* NaCaSi2 in Cmcm: r2SCAN volume 24.0 Å³ per atom
* single-layer ZrSe2/TiSe2: r²SCAN+rVV10 unrelaxed work of separation 0.253 J/m², spacing 3.37 Å, work function of the contact 5.51 eV, change of vacuum level on adding the sheet -0.0131 eV
* RuO2 (100) (P42/mnm)/Pt2B (0001) (P63/mmc): r²SCAN+rVV10 work of separation 1.87 J/m², shortest distance across 1.99 Å, contact potential 0.401 eV
* Ba4As2O (001) (I4/mmm) covered by Ga2O3 (01-12) (R-3c): r²SCAN+rVV10 with HSE06 band edges valence offset (film less substrate) -2.73 eV, conduction offset (film less substrate) 0.770 eV
* B6As (10-11) (R-3m)/RbO (001) (Immm), coincidence cell 2: r²SCAN+rVV10 work of separation 0.446 J/m², shortest distance across 3.46 Å, interface dipole 3.65 eV
* Pbcn CaNb2O6(100) on Cm AlGa3N4(010) [wurtzite (11-20)]: r²SCAN+rVV10 with HSE06 band edges valence offset (film less substrate) -1.09 eV, conduction offset (film less substrate) 0.462 eV
* ZrO2 (110) (Pca21)/Bi12GeO20 (110) (I23): r²SCAN+rVV10 work of separation 1.59 J/m², shortest distance across 2.12 Å, interface dipole 0.263 eV
* I4/mcm CuAl2(101) on I-42d AgInS2(101): r²SCAN+rVV10 with HSE06 band edges (remark: this method failed a lab check: a barrier's change between two metals on one substrate) electron barrier -0.117 eV, hole barrier 1.57 eV
* I41/amd TiO2(112) on Cmcm La3TaO7(100): r²SCAN+rVV10 work of separation 0.462 J/m², shortest distance across 2.70 Å, interface dipole 2.05 eV
* Fm-3m BaO(100) on F-43m GaAs(110): r²SCAN+rVV10 work of separation 0.331 J/m², shortest distance across 3.40 Å, interface dipole -0.763 eV
* CuAlTe2 (001) (I-42d) covered by KGa3 (112) (I-4m2): r²SCAN+rVV10 with HSE06 band edges valence offset (film less substrate) 0.658 eV, conduction offset (film less substrate) -0.934 eV
* Ag (100) (Fm-3m)/KBr (100) (Fm-3m): r²SCAN+rVV10 shortest distance across 3.22 Å, interface dipole 1.20 eV
* BaSiO3 (001) (P212121) covered by CaO (100) (Fm-3m): r²SCAN+rVV10 with HSE06 band edges valence offset (film less substrate) 1.93 eV, conduction offset (film less substrate) 0.787 eV
* RbLuO2 (10-14) (R-3m) covered by ZrO2 (100) (P42/nmc): r²SCAN+rVV10 with HSE06 band edges valence offset (film less substrate) -0.249 eV, conduction offset (film less substrate) 0.273 eV
* BeS (110) (F-43m)/Si3N4 (10-10) (P63/m): r²SCAN+rVV10 work of separation 1.18 J/m², shortest distance across 1.60 Å, interface dipole 0.00239 eV
* SrSi/Si (001) Schottky junction: r2SCAN interface energy 0.560 J/m²